Li2PdGe (F-43m), wavelength: 633, thickness: 10
functional: r²SCAN, for the best-conducting or the mean polarisation
remark: above a zero of ε1 at 2.91 eV that is too damped to count
lowest plasmon energy ħω_p (highest-conductivity or averaged polarization): 14.23 eV

NaBeAs (P6_3/mmc, no. 194)
functional: HSE
formation energy from the elements: -0.48 eV per atom

GdV2O4 (Pnma, no. 62)
functional: r²SCAN
formation energy from the elements: -2.93 eV per atom

CuCd2AlSe2S2 (Cm, no. 8)
functional: r²SCAN+rVV10
mean atomic volume: 24.3 Å^3/atom

Fe5Co3 (Im-3m)
functional: r²SCAN, Reuss's bound at 300 K
bulk modulus in the Reuss approximation at T = 300 K from the r2SCAN meta-GGA: 189.6 GPa

Ag7Te3S (R3m, no. 160)
functional: r²SCAN+rVV10
mass per unit volume: 7.58 g/cm³
decomposition energy ΔEd (compound minus competing phases): 52 meV/atom
crystal binding energy relative to isolated atoms: 3.01 eV per atom
N(EF): 0.38 per eV per atom

Ag2NiF6(102) surface (P4_2/mnm, no. 136)
functional: r²SCAN
surface formation energy: 0.49 J/m^2

Cu2O (Pn-3m)
functional: r²SCAN with the gap of HSE06, with independent particles
film k at 193 nm: 1.82
film refractive index at 193 nm: 1.25